DFT results

a polar o-phase (Pca21) HfO₂ (001) film with 6 layers of metal ions and vacuum on both sides (polar axis c, 1×2 cell, with 2 × (OH⁻ added on the positive face and H⁺ added on the negative face), doped with 1 N for O and 1 F for O per 52 Å² cell, dopants in the outermost cation layer at the polarization's positive face) was studied in LDA on r2SCAN+rVV10 geometries (remark: not checked against measurements; includes a lasting rearrangement of the host), where its solution energy (taking up HF and NH3 and giving off H2O) equals 0.686 eV per N.